DFT results

| compound | symmetry | case | theory | remark | result |
|---|---|---|---|---|---|
| TaPd6Cu5 | - | (010) film, about 12 Å thick ({110} on the underlying tetragonal axes), with Ag for the outermost Cu | r2SCAN meta-GGA | - | workfunction 4.48 eV |
| LiTl2GaF6 | #164 | neutral Li_i center, 30-atom cell | HSE06 hybrid DFT | doubtful: a missing or small moment may come from starting with too little spin, or none | calculated largest energy gap near the Fermi level 5.628 eV; calculated E_gap (HOMO-LUMO) 0.000 eV |
| SrPdNiAl5 | #44 | - | optPBE-vdW | doubtful: it includes the strain energy of another functional's geometry | formation energy -0.58 eV per atom |
| Fe2CoPt(100) slab | #119 | 5.4 Å film | r2SCAN meta-GGA | - | density of states within about 0.2 eV of the Fermi energy 0.836 states/eV per atom; spin polarization ratio near the Fermi energy -60.09 %; maximum local spin moment 3.289 μ_B |
| Y8BTe4Se3 | #166 | P_Te center (site 1 of 2), 1 in 8 | DFT (PBEsol) | - | density of states within about 0.4 eV of the Fermi energy 0.337 states/eV per atom |
| AgBS2 | - | (100) film, about 13 Å thick (on the ordered crystal's own axes), with Te for the outermost S | HISS | - | IP 5.91 eV |
| Y2CoPtC | #123 | Zn_Co center, 1 in 6 | optB86b-vdW | doubtful: it includes the strain energy of another functional's geometry | substitution energy 1.08 eV |
| ScNiC2(100) slab | #129 | 10.0 Å film | DFT (PBEsol) | - | density of states within about 0.2 eV of the Fermi energy 0.464 states/eV per atom |